Formula; Space group; Case; Theory; Remark; Result
Fe5Pt4Pd; P4/mmm; (110) surface, 3.8 Å film; HSE06 hybrid DFT; doubtful: the cells may be in different spin or electronic states, so their differences needn't come from the stated change; "density of states within about 0.2 eV of the Fermi level 0.315 states/eV per atom; spin polarisation near the Fermi level -36.60 %; largest spin moment on one atom 3.603 μB"
Al6 As3 P2 Sb1; P3m1; S substitutional on As (site 3 of 3), on 1 of 9 sublattice sites; MACE-MPA-0 (machine-learned potential); -; substitution energy -0.68 eV
Fe3 Ni4 Pt1; I4/mmm; -; DFT (PBEsol); -; "lattice constant a 5.054 Å; lattice constant c 7.171 Å"
SrMgRh4; F-43m; -; PET-OMat-S (machine-learned potential); -; formation energy -0.20 eV/atom
Ni8 Sb1 Sn2; Immm; neutral Sn vacancy, 33-atom supercell, elemental reference states; DFT-LDA; doubtful: it includes the strain energy of another functional's geometry; formation energy 3.90 eV
Co3 Ni1 Pd3; R3m; -; DFT (PBEsol); -; calculated band gap 0.00 eV
Al3 Pd1 Rh2 Zr3; P-62m; (10-10) surface plane, 18.5-Å-thick slab; r2SCAN meta-GGA; -; work function 3.86 eV
Ag1 Au6 Zr1; C2/m; neutral Au vacancy (next to 1 Ag, 8 Au and 3 Zr), calculated in a cell of 32 atoms; HSE06 hybrid DFT; -; density of states within about 0.4 eV of the Fermi level 0.336 states/eV per atom
As8 Ga3 In5; R3; Si substitutional on Ga, on 1 of 6 sublattice sites; r2SCAN meta-GGA; -; "lattice constant a 10.31 Å; lattice constant c 12.57 Å; mean distance from the doped site to its 4 nearest neighbours 2.483 Å; change in volume per atom -0.079 %"
Ag1 Pt2 Sc4 Zn1; R-3m; (11-20) surface plane, 11.6-Å-thick slab; r²SCAN+SOC; -; density of states within about 0.2 eV of the Fermi level 0.656 states/eV per atom
Ag1 Cu1 Sn1; F-43m; (110) surface plane, 8.6-Å-thick slab; DFT (PBEsol); -; surface energy 0.93 J/m2
Cu2 Mn1 O5; C2/m; neutral Mn-on-Cu antisite defect (4-fold site), 32-atom supercell, elemental reference states; r²SCAN+rVV10; doubtful: it includes the strain energy of another functional's geometry; formation energy -4.75 eV
Mg3CuAl3Ge2; P-62m; (10-10) surface, 11.6 Å film; r2SCAN meta-GGA; -; surface energy 0.84 J/m2
In4 Mg4 Sn1; I4/mmm; (001) surface plane, 8.8-Å-thick slab; HSEsol; -; work function 3.96 eV
Mg3 S4 Te2 Zn3; P3m1; Br substitutional on S (site 2 of 4), on 1 of 12 sublattice sites; PET-OMat-S (machine-learned potential); -; substitution energy 0.52 eV
Br2 Cl1 I3 Rb2 W1; Cm; -; mBEEF; -; density of states within about 0.4 eV of the Fermi level 0.855 states/eV per atom